DFT results

| Crystal | Theory | Remark | Static dielectric constant |
|---|---|---|---|
| melt-quenched amorphous Zr20.3Ti13O66.7 | r2SCAN meta-GGA | a learned potential made the glass | 25.0 |
| melt-quenched amorphous Hf–Lu–O–N (26.4 at.% Hf, 14.2 at.% Lu, 29.7 at.% O and 29.7 at.% N) | r2SCAN meta-GGA | a learned potential made the glass | 22.3 |
| amorphous Ge46Se49Te5 | r2SCAN meta-GGA | a learned potential made the glass | 18.5 |
| amorphous Si53Y30Al17 oxide | r2SCAN meta-GGA | a learned potential made the glass | 7.88 |
| melt-quenched amorphous SiBN:H (30 at.% Si, 15 at.% B, 40 at.% N and 15 at.% H, 2.541 g/cc) | r2SCAN meta-GGA | a learned potential made the glass | 8.09 |
| melt-quenched amorphous B15.4Mg11.9Si10.3P2O60.5 | r2SCAN meta-GGA | a learned potential made the glass | 5.51 |
| amorphous Zn56Ge28W11Al5 oxide | r2SCAN meta-GGA | a learned potential made the glass | 12.1 |
| melt-quenched amorphous Zn22.1Ge8.4W7.6O61.8 | r2SCAN meta-GGA | a learned potential made the glass | 10.7 |
| melt-quenched amorphous Si–Mg–O–N (30.1 at.% Si, 10.6 at.% Mg, 36.2 at.% O and 23.1 at.% N) | r2SCAN meta-GGA | a learned potential made the glass | 6.98 |
| melt-quenched amorphous Sn16.2Si8.8W6.2O68.8 | r2SCAN meta-GGA | a learned potential made the glass | 11.0 |